{"formula": "monoclinic RuWO5", "sg": "P21/c", "xc": "r2SCAN+rVV10", "mass density [g/cm3]": 7.92, "cohesive energy [eV per atom]": 5.94}
{"formula": "triclinic CrRuO5", "sg": "P1", "xc": "r2SCAN+rVV10", "maximum local magnetic moment [μB]": 0.88, "saturation magnetic polarisation Js [T]": 0.00, "energy gain of the FM state over the most stable alternative spin configuration [meV per magnetic atom]": -11}
{"formula": "monoclinic Th5AsP3", "sg": "Cm", "xc": "hybrid DFT (HSE06)", "cell volume per atom [Å3/atom]": 27.4}
{"formula": "orthorhombic Fe3CoB3", "sg": "Pmc21", "xc": "DFT (r2SCAN)", "mass density [g/cm3]": 7.23, "energy relative to competing phases [meV/atom]": 18, "DOS at the Fermi level [per eV per atom]": 0.40}
{"formula": "ZrRu2O6", "sg": "Pmn21", "xc": "DFT (r2SCAN)", "mass density [g/cm3]": 6.39, "energy relative to competing phases [meV/atom]": 45, "cohesive energy [eV per atom]": 5.92, "DOS at the Fermi level [per eV per atom]": 0.26}
{"formula": "cubic Sr2NiO4", "sg": "Fd-3m", "xc": "DFT (r2SCAN)", "mass density [g/cm3]": 4.64, "energy relative to competing phases [meV/atom]": 452, "cohesive energy [eV per atom]": 4.59, "DOS at the Fermi level [per eV per atom]": 0.46}
{"formula": "monoclinic Hf3TiN5", "sg": "C2/m", "xc": "DFT (r2SCAN)", "heat of formation [eV per atom]": -1.87}
{"formula": "(130) tetragonal YMn4C4 surface", "sg": "I4/m", "xc": "DFT (r2SCAN)", "surface formation energy [J m⁻²]": 1.64}
{"formula": "rhombohedral Mg3IrO6", "sg": "R3", "xc": "DFT (r2SCAN)", "bulk elastic modulus [GPa]": 157}
{"formula": "trigonal YSc4N5", "sg": "P-3m1", "xc": "DFT (r2SCAN)", "net magnetization [Bohr magnetons per atom]": 0.00}
{"formula": "MgNH", "sg": "P4/nmm", "case": "no spin", "xc": "DFT (r2SCAN)", "heat of formation [eV per atom]": -0.71}
{"formula": "monoclinic KSr2Ni2O6", "sg": "C2/c", "xc": "r2SCANh", "calculated Eg (direct) [eV]": 2.09, "mass density [g/cm3]": 5.09, "energy relative to competing phases [meV/atom]": 40}
{"formula": "monoclinic ClF·HF", "sg": "P21", "xc": "hybrid DFT (HSE06)", "calculated Eg (direct) [eV]": 4.07}
{"formula": "monoclinic VCu2Bi", "sg": "Pm", "xc": "r2SCAN+rVV10", "maximum local magnetic moment [μB]": 1.89, "saturation magnetic polarisation Js [T]": 0.01, "Fermi-level spin polarization magnitude [%]": 3}
{"formula": "rhombohedral NaAcAlNbO6", "sg": "R3", "xc": "DFT (r2SCAN)", "net magnetization [Bohr magnetons per atom]": 0.00}
{"formula": "monoclinic HfVO4", "sg": "C2/m", "xc": "r2SCAN+U", "shear modulus [GPa]": 53, "Young's modulus E [GPa]": 143}